First-principles data

[ωB97M-V//ωB97X-D3(BJ)] the gas-phase dissociative ionization e⁻ + SeCl(OiPr) → Se(OiPr) + Cl⁺ + 2 e⁻ (remark: not checked against measurements): reaction threshold energy from thermochemistry at 0 K = 15.61 eV
[r²SCAN with half a core hole] amorphous multicomponent oxide with In, Ga and Zn cations in a mole ratio of 5:1:3, O atom (neighbours Ga at 1.90 Å (which has 5 O), In at 2.09 Å (6 O), In at 2.14 Å (6 O)), defect-free, melt-quenched sample 3, broadened by 1 eV, energy scale aligned to the experimental peak of ZnO (remark: not checked against measurements; a learned potential made the glass): maximum cross-section σ_max of the 1st of 2 O K-edge absorption peaks = 1.23 Mb, cross section at the 2nd of 2 maxima in the O K-edge NEXAFS = 0.68 Mb
[r²SCAN+rVV10] amorphous HfO2 with 6.7 OH per nm², MoO2Cl2 adsorbed on a full inhibitor layer of butanethiol (bound by BuSH + OH* → C4H9S* + H2O; 3.3 per nm²), 1.19 nm² cell (remark: not checked against measurements; includes a rearrangement of the surface; one patch of a glass that a learned potential made): non-dissociative adsorption energy (negative if bound) = -1.25 eV
[PBE0-D3(BJ)//ωB97X-D3(BJ)] gaseous Mn(MeCp), name: (methylcyclopentadienyl)manganese (remark: not checked against measurements): vertical electron affinity EA_v = 0.31 eV, AEA = 0.52 eV, vertical detachment energy of the anion = 1.02 eV
[r2SCAN] amorphous In-Ga-Zn oxide (In:Ga:Zn = 1:2:1), O atom (neighbours Ga at 1.89 Å (which has 4 O), In at 2.14 Å (6 O), In at 2.18 Å (5 O), In at 2.47 Å (6 O)), defect-free, quenched sample 4 (remark: not checked against measurements; a learned potential made the glass): ΔEB(O 1s, initial state) with respect to the pristine-film O average = 0.39 eV
[TASK] W_In near the a-Al2O3/bixbyite In2O3(001) interface, in bixbyite In2O3, 3.7 Å from interface 1 (remark: one site in one model; shallow levels aren't counted): stable charge state with the Fermi level at the valence band maximum of bixbyite In2O3 = 3 e, ground-state defect charge q for εF at the conduction-band minimum of In2O3 (bixbyite) = 2 e
[ωB97M(2)//PBE0-D3(BJ)] gas-phase reaction CoCp(CO)(CNMe) → CoCp(CNMe) + CO, CNMe: methyl isocyanide (remark: this method missed its lab check; far from the other functionals): DH_298 (bond dissociation enthalpy) = 297.4 kJ/mol
[LC-ωPBE-D3(BJ)/SMD//B3LYP-D4 with no outer waters] aqueous half-reaction [Mn(OH)3(H2O)3] + H⁺ + e⁻ ⇌ [Mn(OH)2(H2O)3] + H2O (remark: the same calculation in ωB97M-V/SMD missed its lab check; the method's mean absolute error on like measurements is 0.44 V): standard electrode potential relative to the standard hydrogen electrode (SHE) = 0.72 V
[r2SCAN] polar orthorhombic (Pca21) Hf0.5Zr0.5O2 with Y on 6.25% of the cation sites and compensating vacancies on 1.56% of the O sites, zero stress, single Hf15Zr15Y2O63 SQS, single domain, axis 1 ∥ long axis, axis 3 ∥ P (fluorite reference) (remark: not checked against measurements): second-order elastic constant C44 = 85 GPa, second-order elastic constant C55 = 77 GPa, second-order elastic constant C66 = 114 GPa
[r²SCAN-D4//ωB97X-D3(BJ)] gas-phase dissociation VCl3(NMe2) → VCl2(NMe2) + Cl (remark: not checked against measurements): energy required to break the bond at T = 0 K = 3.81 eV
[B2GP-PLYP-D3(BJ)//ωB97X-D3(BJ)] gas-phase dissociative electron attachment e⁻ + Ni(allyl)2 → Ni(allyl)⁻ + allyl (remark: not checked against measurements): reaction threshold energy from thermochemistry at 0 K = 3.23 eV
[LAK + Boltzmann transport with a constant mean free path] CuSb3Zr5 [P63/mcm], geometry optimized at the r²SCAN level (remark: not checked against measurements): orbital magnetoresistance with the field perpendicular to the current (three-axis average, field × mean free path = 100 T nm) = 3.1 %, orbital magnetoresistance with the field perpendicular to the current (three-axis average, field × mean free path = 1000 T nm) = 62 %, longitudinal orbital MR (three-axis average, field × mean free path = 100 T nm) = 1.5 %, longitudinal orbital MR (three-axis average, field × mean free path = 1000 T nm) = 23 %
[r²SCAN+rVV10//rev-vdW-DF2] reaction Mo(PhMe)2(g) + 3 (CH3)3CNH2(g) → Mo(s) + 3 CH3C(CH2)CH3(g) + 3 CH3CN(g) + 4 C2H4(g) (remark: this method missed its lab check, putting depositions too far uphill): reaction energy (electronic) = 7.19 eV, ΔG_rxn (200 °C, each gas at 1 bar) = 1.34 eV, ΔG_rxn (300 °C, each gas at 1 bar) = 0.25 eV, ΔG_rxn (400 °C, each gas at 1 bar) = -0.82 eV
[BEEF-vdW on rescaled rev-vdW-DF2 geometries] W(110) slab with a single I-for-W substitution at 4.4 Å depth (remark: the same calculation in rev-vdW-DF2 missed its lab check on pure metals): formation energy of substitutional I on the W site relative to HI(g) − 1/2 H2(g) and W(s) = 5.01 eV
[rev-vdW-DF2] CHCHCH adsorbate on the Co/Si-terminated CoSi2(110) facet (remark: this method missed its lab check): E_f (vs. CH4(g), H2(g)) = 2.12 eV
[rev-vdW-DF2] N interstitial embedded within the layer of free-standing monolayer MoSi2N4 (remark: the same atoms are lower as another defect; not checked against measurements): E_f(q = 0), N2 gas reference = 5.57 eV
[RPBE//rev-vdW-DF2] CHOH(ads) → COH(ads) + H(ads) on Al3Sc(111) with mixed Al/Sc termination: activation barrier relative to the adsorbed reactant = 1.29 eV
[ωB97X-D3(BJ)] gaseous SiMe2(NEtMe), name: (ethylmethylamido)dimethylsilicon: distance from the silicon centre to a ligand carbon atom = 1.885 Å, silicon–nitrogen distance = 1.732 Å, angle between two Si–C bonds = 109 degrees, ∠C–Si–N = 109 degrees
[r²SCAN-D4//ωB97X-D3(BJ)] gas-phase dissociative ionization e⁻ + MoCl3(NCMe) → MoCl3⁺ + MeCN + 2 e⁻, NCMe: acetonitrile (remark: not checked against measurements): reaction threshold energy from thermochemistry at 0 K = 9.63 eV
[r2SCAN] diamond cubic Si, interstitial As (As_i), global-minimum configuration found for each charge state: relaxation volume ΔV_rel of the +1 charge state, Fermi energy at the valence band edge = 23.5 Å3, ΔV_rel (q = +1, EF = EC) = 20.7 Å3, lowest (most negative or least positive) strain derivative of the formation energy among defect orientations, (001) biaxial tension, charge state +1, Fermi level at the valence band maximum = -240 meV/%, largest (most positive) strain derivative of the formation energy among defect orientations, (001) biaxial tension, charge state +1, Fermi level at the valence band maximum = -61 meV/%, strain derivative of the defect formation energy for uniaxial stress along [110] (tensile strain positive), charge state +1, EF at the VBM, minimum over defect orientations = -122 meV/%, maximum strain derivative of the defect formation energy over orientations, uniaxial tension along [110], charge state +1, Fermi level at the VBM = -25 meV/%
[HSE06-D3(BJ)//r²SCAN+rVV10] (0001) surface of β-Si3N4 terminated by NH2 (6.0 nm⁻²) and NH (6.0 nm⁻²), etch step (*N)2(*NH)Zr(NH2) + HF(g) → (*N)2(*NH)ZrF + NH3(g) (HF replacing NH2; Zr in place of the reacting Si atom; the site also has a dative bond to *NH), supercell cross-section 1.50 nm² (remark: r2SCAN+rVV10 missed its lab check on barriers; a barrierless path may exist; a higher saddle may lie on the way; the saddle covers only a later part of the step; the saddle covers only part of the step; the saddle may be that of another motion): Ea,rev (from adsorbed products) = 0.24 eV
[ωB97M-V//ωB97X-D3(BJ)] the gas-phase dissociation Nb(O)Me3⁻ → NbMe3 + O⁻ (remark: not checked against measurements; unsure, as CCSD(T) disagrees): fragmentation energy at 0 K = 7.21 eV
[PBE0-D3(BJ)/SMD//B3LYP-D4] Ge(GeH3)2F-H + H2O2 reaction (Ge–H oxidation, aqueous, Ge cluster model), alternative to the lowest reaction path found, via single-step oxidation, 3 extra explicit waters, c(etchant) = 1 mol/L (remark: this method missed its lab check; ωB97M-V's barriers for Ge and SiGe are far above those from measured etch rates): overall free-energy barrier ΔG‡ (25 °C, largest climb from the reactants or any earlier minimum) = 125.9 kJ/mol
[r²SCAN with semicore states] amorphous multicomponent oxide with In, Ga and Zn cations in a mole ratio of 2:1:1, In atom (bonded to 5 O at 2.07 to 2.32 Å) (the higher in coupling of 2 such), sample 7, generated by quenching, no defect introduced (remark: such values missed their lab check, which had only other elements; a learned potential made the glass; the sign means little, as η is near 1): ¹¹⁵In NQCC (C_Q) = 100 MHz